DFT results

r2SCAN run on amorphous In-Zn-O with In:Zn = 1:1, In atom (bonded to 5 O; 2.58 Å from the defect) at interstitial H (charge +1; as a hydroxyl; nearest metals In at 2.6 Å, In at 2.7 Å, In at 2.7 Å, In at 2.8 Å and In at 2.9 Å) (remark: such values missed their lab check, which had only other elements; a learned potential made the glass) finished: QCC C_Q for In-115 = -119 MHz, EFG asymmetry parameter η = 0.64
HSE06 on r²SCAN geometries run on amorphous In-Zn-O with In:Zn = 5:1, In atom (bonded to 6 O; 3.99 Å from the defect) at an O vacancy holding one H (charge -1; as H on metal; the missing O was bonded to 4 In; nearest metals In at 1.9 Å, In at 2.0 Å, In at 2.3 Å, In at 2.9 Å and Zn at 3.7 Å) (remark: such values missed their lab check, which had only other elements; a learned potential made the glass; it may ionize in a larger cell; metals trap two of the electrons, and in HSE06 such forms are almost never as stable as charge +1) finished: QCC C_Q for In-115 = 118 MHz
LAK on r²SCAN geometries run on amorphous In-Zn-O with In:Zn = 1:3, In atom (bonded to 5 O; to 6 O without the defect; 2.76 Å from the defect) at an O vacancy holding one H (charge -1; as H on metal; the missing O was bonded to 3 In and 1 Zn; nearest metals Zn at 1.8 Å, In at 1.9 Å, Zn at 2.0 Å, In at 2.8 Å and In at 3.7 Å) (remark: such values missed their lab check, which had only other elements; a learned potential made the glass; it may ionize in a larger cell; metals trap two of the electrons, and in HSE06 such forms are almost never as stable as charge +1; includes a lasting rearrangement of the glass) finished: QCC C_Q for In-115 = -250 MHz
HSE06 on r²SCAN geometries run on amorphous In-Zn-O with In:Zn = 1:2, In atom (bonded to 5 O and 1 H; to 6 O without the defect; 2.10 Å from the defect) at an O vacancy holding two H (charge 0; as two H on metals; the missing O was bonded to 1 In and 3 Zn; nearest metals Zn at 1.9 Å, Zn at 2.0 Å, In at 2.1 Å, Zn at 2.7 Å and Zn at 2.9 Å) (remark: such values missed their lab check, which had only other elements; a learned potential made the glass) finished: QCC C_Q for In-115 = 156 MHz
LAK on r²SCAN geometries run on amorphous indium gallium zinc oxide with an atomic ratio of In:Ga:Zn = 2:3:1, In atom (with a share of the trapped electrons; neighbours O at 2.12, 2.18, 2.21 and 2.23 Å; nearest metal Ga at 2.61 Å; 1.56 Å from the defect) at an O vacancy with one H 4.2 Å away (charge -1; as H on metal; the missing O was bonded to 2 In and 2 Ga; the metals nearest to the vacant site are In at 1.6 Å, Zn at 1.8 Å, Ga at 1.9 Å, Ga at 3.1 Å and Ga at 3.6 Å) (remark: such values missed their lab check, which had only other elements; a learned potential made the glass; it may ionize in a larger cell; metals trap two of the electrons, and in HSE06 such forms are almost never as stable as charge +1) finished: QCC C_Q for In-115 = -207 MHz, EFG asymmetry parameter η = 0.79
LAK on r²SCAN geometries run on amorphous In2O3 (a-In2O3), In atom (bonded to 6 O at 2.06 to 2.34 Å) (the lower in coupling of 2 such), defect-free, quenched sample 6 (remark: such values missed their lab check, which had only other elements; a learned potential made the glass; the sign means little, as η is near 1) finished: QCC C_Q for In-115 = -125 MHz
LAK on r²SCAN geometries run on amorphous In-Ga-Zn oxide (In:Ga:Zn = 5:1:3), In atom (bonded to 5 O; 3.72 Å from the defect) at an O vacancy (charge 0; the missing O was bonded to 4 In; nearest metals In at 1.8 Å, In at 1.9 Å, In at 1.9 Å, In at 3.6 Å and In at 3.7 Å) (remark: such values missed their lab check, which had only other elements; a learned potential made the glass) finished: QCC C_Q for In-115 = -297 MHz
r²SCAN with semicore states run on amorphous In-Ga-Zn oxide (In:Ga:Zn = 4:1:1), In atom (bonded to 5 O at 2.02 to 2.23 Å), defect-free, quenched sample 6 (remark: such values missed their lab check, which had only other elements; a learned potential made the glass; the sign means little, as η is near 1) finished: QCC C_Q for In-115 = -174 MHz
r²SCAN with semicore states run on amorphous In-Ga oxide (In:Ga = 2:1), In atom (bonded to 5 O at 2.04 to 2.31 Å), defect-free, quenched sample 3 (remark: such values missed their lab check, which had only other elements; a learned potential made the glass) finished: QCC C_Q for In-115 = 191 MHz
HSE06 on r²SCAN geometries run on amorphous In-Ga-O with In:Ga = 1:1, In atom (bonded to 6 O; 3.88 Å from the defect) at an O vacancy (charge 0; the missing O was bonded to 3 In and 1 Ga; nearest metals In at 1.6 Å, In at 2.0 Å, Ga at 2.4 Å, In at 2.4 Å and In at 3.7 Å) (remark: such values missed their lab check, which had only other elements; a learned potential made the glass) finished: QCC C_Q for In-115 = -82 MHz
HSE06 on r²SCAN geometries run on amorphous indium gallium zinc oxide with an atomic ratio of In:Ga:Zn = 2:1:3, In atom (bonded to 5 O; 3.29 Å from the defect) at interstitial H (charge +1; as a hydroxyl; nearest metals Zn at 2.2 Å, Zn at 2.4 Å, Zn at 2.4 Å, Zn at 2.5 Å and Zn at 3.2 Å) (remark: such values missed their lab check, which had only other elements; a learned potential made the glass; includes a lasting rearrangement of the glass) finished: QCC C_Q for In-115 = -272 MHz
HSE06 on r²SCAN geometries run on amorphous indium gallium zinc oxide with an atomic ratio of In:Ga:Zn = 3:1:1, In atom (bonded to 4 O; to 5 O without the defect; 2.02 Å from the defect) at an O vacancy (charge +2; the missing O was bonded to 2 In and 1 Ga; nearest metals Ga at 1.8 Å, In at 2.0 Å, In at 2.5 Å, In at 3.4 Å and Zn at 3.5 Å) (remark: such values missed their lab check, which had only other elements; a learned potential made the glass; includes a lasting rearrangement of the glass) finished: QCC C_Q for In-115 = -445 MHz
HSE06 on r²SCAN geometries run on amorphous In-Ga-Zn oxide (In:Ga:Zn = 1:3:2), In atom (bonded to 5 O and 1 H; to 5 O without the defect; 2.29 Å from the defect) at interstitial H (charge -1; as H on metal; nearest metals In at 1.8 Å, In at 2.3 Å, Ga at 2.4 Å, Ga at 2.7 Å and Ga at 3.1 Å) (remark: such values missed their lab check, which had only other elements; a learned potential made the glass; usually not the lowest form at this charge; includes a lasting rearrangement of the glass) finished: QCC C_Q for In-115 = 229 MHz
r2SCAN run on amorphous In-Ga-Zn oxide (In:Ga:Zn = 2:1:1), In atom (bonded to 6 O; 3.76 Å from the defect) at interstitial H (charge -1; as a hydroxyl; nearest metals In at 2.4 Å, Ga at 2.5 Å, In at 2.8 Å, In at 2.8 Å and In at 3.2 Å) (remark: such values missed their lab check, which had only other elements; a learned potential made the glass; it may ionize in a larger cell; metals trap two of the electrons, and in HSE06 such forms are almost never as stable as charge +1; includes a lasting rearrangement of the glass) finished: QCC C_Q for In-115 = -200 MHz, EFG asymmetry parameter η = 0.25
HSE06 on r²SCAN geometries run on amorphous indium gallium zinc oxide with an atomic ratio of In:Ga:Zn = 5:1:6, In atom (bonded to 6 O; 3.97 Å from the defect) at interstitial H (charge -1; as H on metal; nearest metals Zn at 1.7 Å, Zn at 1.9 Å, In at 2.3 Å, Zn at 2.5 Å and Zn at 3.1 Å) (remark: such values missed their lab check, which had only other elements; a learned potential made the glass; usually not the lowest form at this charge; includes a lasting rearrangement of the glass) finished: QCC C_Q for In-115 = 160 MHz
HSE06 on r²SCAN geometries run on amorphous In-Ga oxide (In:Ga = 3:1), In atom (bonded to 5 O; to 6 O without the defect; 3.13 Å from the defect) at an O vacancy holding two H (charge +2; as one H on metal and a hydroxyl; the missing O was bonded to 4 In; nearest metals In at 2.2 Å, In at 2.2 Å, In at 2.2 Å, In at 2.7 Å and In at 3.8 Å) (remark: such values missed their lab check, which had only other elements; a learned potential made the glass) finished: QCC C_Q for In-115 = -299 MHz
LAK on r²SCAN geometries run on amorphous indium gallium zinc oxide with an atomic ratio of In:Ga:Zn = 4:2:3, In atom (bonded to 6 O; 3.84 Å from the defect) at an O vacancy (charge +2; the missing O was bonded to 1 In, 1 Ga and 1 Zn; nearest metals In at 2.3 Å, Zn at 2.7 Å, Zn at 2.7 Å, Ga at 3.2 Å and Ga at 3.4 Å) (remark: such values missed their lab check, which had only other elements; a learned potential made the glass; includes a lasting rearrangement of the glass) finished: QCC C_Q for In-115 = -244 MHz
LAK on r²SCAN geometries run on amorphous In-Ga-O with In:Ga = 1:2, In atom (bonded to 6 O; 3.77 Å from the defect) at an O vacancy holding one H (charge +1; as H on metal; the missing O was bonded to 1 In and 3 Ga; nearest metals Ga at 1.9 Å, Ga at 1.9 Å, Ga at 2.4 Å, In at 2.7 Å and Ga at 3.2 Å) (remark: such values missed their lab check, which had only other elements; a learned potential made the glass) finished: QCC C_Q for In-115 = -106 MHz
HSE06 on r²SCAN geometries run on amorphous In-Ga-Zn oxide (In:Ga:Zn = 3:2:1), In atom (bonded to 5 O; 4.00 Å from the defect) at interstitial H (charge -1; as H on metal; nearest metals Zn at 1.6 Å, In at 1.9 Å, In at 2.8 Å, Ga at 3.1 Å and In at 3.4 Å) (remark: such values missed their lab check, which had only other elements; a learned potential made the glass; usually not the lowest form at this charge; includes a lasting rearrangement of the glass; the sign means little, as η is near 1) finished: QCC C_Q for In-115 = -115 MHz
LAK on r²SCAN geometries run on amorphous indium gallium zinc oxide with an atomic ratio of In:Ga:Zn = 1:1:2, In atom (bonded to 6 O; 3.91 Å from the defect) at interstitial H (charge -1; as H on metal; nearest metals Zn at 1.6 Å, In at 1.9 Å, Ga at 2.5 Å, Ga at 3.0 Å and Ga at 3.4 Å) (remark: such values missed their lab check, which had only other elements; a learned potential made the glass; usually not the lowest form at this charge; includes a lasting rearrangement of the glass) finished: QCC C_Q for In-115 = 128 MHz
r²SCAN with semicore states run on amorphous In-Zn oxide (In:Zn = 2:1), In atom (bonded to 6 O at 2.11 to 2.43 Å), defect-free, quenched sample 4 (remark: such values missed their lab check, which had only other elements; a learned potential made the glass) finished: QCC C_Q for In-115 = 219 MHz
LAK on r²SCAN geometries run on amorphous In-Ga-Zn oxide (In:Ga:Zn = 1:4:1), In atom (bonded to 5 O; 2.97 Å from the defect) at interstitial H (charge -1; as a hydroxyl; nearest metals Ga at 2.4 Å, Ga at 2.7 Å, In at 2.8 Å, In at 3.0 Å and Ga at 3.1 Å) (remark: such values missed their lab check, which had only other elements; a learned potential made the glass; metals trap two of the electrons, and in HSE06 such forms are almost never as stable as charge +1; the sign means little, as η is near 1) finished: QCC C_Q for In-115 = 138 MHz
HSE06 on r²SCAN geometries run on amorphous indium gallium zinc oxide with an atomic ratio of In:Ga:Zn = 10:1:1, In atom (bonded to 5 O; 3.13 Å from the defect) at interstitial H (charge -1; as a hydroxyl; nearest metals In at 2.6 Å, In at 2.6 Å, In at 2.7 Å, In at 2.8 Å and In at 3.1 Å) (remark: such values missed their lab check, which had only other elements; a learned potential made the glass; it may ionize in a larger cell; metals trap two of the electrons, and in HSE06 such forms are almost never as stable as charge +1) finished: QCC C_Q for In-115 = -246 MHz
r2SCAN run on low-density a-InGaZnO4 model with ρ = 5.53 g·cm⁻³, In atom (bonded to 6 O; to 5 O without the defect; 2.77 Å from the defect) at interstitial H (charge +1; as a hydroxyl; nearest metals In at 2.7 Å, In at 2.8 Å, In at 3.0 Å, Ga at 3.2 Å and Ga at 3.3 Å) (remark: such values missed their lab check, which had only other elements; a learned potential made the glass; includes a lasting rearrangement of the glass) finished: QCC C_Q for In-115 = -196 MHz, EFG asymmetry parameter η = 0.62
LAK on r²SCAN geometries run on amorphous indium gallium zinc oxide with an atomic ratio of In:Ga:Zn = 1:2:1, In atom (bonded to 5 O; to 6 O without the defect; 2.24 Å from the defect) at an O vacancy holding one H (charge +1; as H on metal; the missing O was bonded to 2 In, 1 Ga and 1 Zn; nearest metals Zn at 2.0 Å, In at 2.2 Å, In at 2.3 Å, Ga at 2.5 Å and In at 3.3 Å) (remark: such values missed their lab check, which had only other elements; a learned potential made the glass) finished: QCC C_Q for In-115 = 269 MHz
LAK on r²SCAN geometries run on amorphous indium gallium zinc oxide with an atomic ratio of In:Ga:Zn = 2:1:2, In atom (bonded to 4 O at 1.99 to 2.10 Å), defect-free, quenched sample 7 (remark: such values missed their lab check, which had only other elements; a learned potential made the glass) finished: QCC C_Q for In-115 = -294 MHz